DFT (r2SCAN) predicts that the Mo interstitial in sellaite (MgF2) (remark: this charge state isn't settled) has a dNN(Mo–F) at q = +4 of 1.95 Å, a dNN(Mo–F) at q = +3 of 2.01 Å, a dNN(Mo–F) at q = +2 of 2.08 Å, a dNN(Mo–F) at q = +1 of 2.16 Å, a dNN(Mo–F) at q = 0 of 2.21 Å and a dNN(Mo–F) at q = -1 of 2.26 Å.